First-principles data

Q: What does optB88-vdW//rev-vdW-DF2 give for the surface reaction of acac ligands with adsorbed CH3CH2OH to adsorbed Hacac and CH3CH2O on Rh(111) (Hacac: acetylacetone (enol), acac: acetylacetonate) (remark: not checked against measurements)?
A: The reaction energy (each species adsorbed separately) is -0.09 eV.